tetragonal CdGa2GeAs4 (space group #121) / HSE06 hybrid DFT / formation energy from the elements -0.30 eV per atom
monoclinic La2HfZrO7 (space group #8) / r2SCAN meta-GGA / formation energy from the elements -3.66 eV per atom
trigonal TiTa2Mo6 (space group #162) / PET-OMat-S (machine-learned potential) / second-order elastic constant C44 85.63 GPa / Poisson's ratio (Voigt–Reuss–Hill average) 0.345 / polycrystalline longitudinal sound velocity 5.366 km s⁻¹ / transverse wave speed cT in a polycrystalline solid 2.609 km s⁻¹ / Debye characteristic temperature from elastic data 344.2 K
hexagonal WPt5 (space group #189), +1% uniaxial strain along [1-100] / optB88-vdW / DOS within ~0.2 eV of EF 1.127 states/eV per atom / strain energy Es 1.214 meV atom⁻¹ / applied uniaxial stress (σ > 0 for tension) 2.368 GPa
rhombohedral AlSiSe (space group #166) / r2SCAN+rVV10 / harmonic mean of the directional hole effective masses 0.407 mₑ
rhombohedral Ag2AlIn (space group #160) / GGA-PBEsol / lowest q = 0 optical phonon frequency ν_opt (minus sign if imaginary) 82.07 cm-1 / phonon-limited basal-plane resistivity at 300 K 6.965 μΩ·cm / c-axis resistivity due to electron-phonon scattering at 300 K 9.562 μΩ·cm / electron-phonon coupling parameter 0.421 / electron mean free path (EMFP) at 300 K 13.41 nm
rhombohedral Ti2Pt2GeSi (space group #160), -3% biaxial strain in the (0001) plane, other dimensions held / DFT-LDA / computed band gap 0.79 eV
Ti2CuAl3 (space group Pm) / PET-OMat-S (machine-learned potential) / B0 104 GPa
monoclinic RbTlIn2Cl4 (space group #10) / OFR2 (remark: doubtful) / average electron effective mass 0.39 mₑ
orthorhombic ScPdIn (space group #63) / SevenNet-0 (machine-learned potential) / lowest q = 0 optical phonon frequency ν_opt (minus sign if imaginary) -40.40 cm-1
tetragonal VPd2Zn (space group #123), on the lattice of VNi2Zn / HSE06 hybrid DFT / computed band gap 0.00 eV
tetragonal HfCl4 (space group #121), on the lattice of TiCl4 / HSE06+D3 (remark: without LO-TO splitting) / highest optical phonon frequency at Γ 390 cm-1
hexagonal Na3Sr3AsSb2 (space group #189) / DFT-LDA (remark: without LO-TO splitting) / highest optical phonon frequency at Γ 210 cm-1
hexagonal Sc4InSiC2 (space group #187) / HSE12s / computed band gap 0.00 eV
Nb5Mo3 (space group Cmmm) / SevenNet-0 (machine-learned potential) / Hill-averaged shear modulus GH 24.79 GPa / Young's modulus (Voigt–Reuss–Hill average) 71.42 GPa / Poisson's ratio (Voigt–Reuss–Hill average) 0.441 / polycrystalline longitudinal sound velocity 5.096 km s⁻¹ / transverse wave speed cT in a polycrystalline solid 1.661 km s⁻¹ / Debye characteristic temperature from elastic data 217.3 K
rhombohedral NaKH2 (space group #160) / MACE-MPA-0+D3(BJ) (machine-learned potential) (remark: doubtful: the cell is unstable against strain in DFT) / second-order elastic constant C11 30.35 GPa / second-order elastic constant C12 11.42 GPa / second-order elastic constant C13 5.50 GPa / second-order elastic constant C33 70.16 GPa / second-order elastic constant C44 -5.50 GPa
TaPtPd4 (space group P2/m) / HSE06 hybrid DFT / DOS within ~0.4 eV of EF 0.382 states/eV per atom
cubic TiAuGa (space group #216) / GGA-PBEsol / lowest q = 0 optical phonon frequency ν_opt (minus sign if imaginary) 181.8 cm-1 / birefringence (ne − no) 0.000
rhombohedral LaSF (space group #166) / HSE06 hybrid DFT / computed band gap 3.67 eV; vs observed: LaSF (tetragonal, PbFCl type, P4/nmm): optical gap = 3.0 eV (diffuse reflectance)
tetragonal Ag2ZnF4 (space group #82) / HISS+SOC / volume 21.2 Å³ per atom
tetragonal Ti4Ir (space group #87) / TM / formation energy from the elements -0.42 eV per atom
monoclinic Cu2Sc2STe3 (space group #5), +0.5% biaxial strain in the (100) plane / GGA-PBEsol / strain energy Es 0.330 meV atom⁻¹ / ⟨σ∥⟩ (tension positive) 0.472 GPa
orthorhombic RuMo2Al (space group #40) / GGA-PBEsol / formation energy from the elements -0.19 eV per atom
Ga7P2As3Sb2 (space group R3m) / PET-MAD-S 1.6 (machine-learned potential) / formation energy from the elements -0.36 eV per atom